Simulation summary

With r²SCAN+rVV10, we obtain for C11H11NO5Zn (P-1) an electron mass (at 17° from a) of 14 m_e and an electron mass (at 20° from [1−11]) of 20 m_e.
With r2SCAN meta-GGA, we obtain for CuCs2F6 (I4/mmm, no. 139) an electron mass (in the ab plane) of 8.7 m_e and an electron mass (along c) of 6.7 m_e.
With HSE06 hybrid DFT, we obtain for In3Ta3O6(BO3)2 (P-62m) a theoretical least direct gap of 2.44 eV, a theoretical band gap with spin-orbit coupling of 2.19 eV and a theoretical least direct gap with spin-orbit coupling of 2.42 eV.
With r2SCAN meta-GGA, we obtain for Bi2RuTi4 (I4/mcm, no. 140) a resistivity times mean free path along worst axis of 111 ×10⁻¹⁶ Ω m² and a spin polarisation of current of 97 %.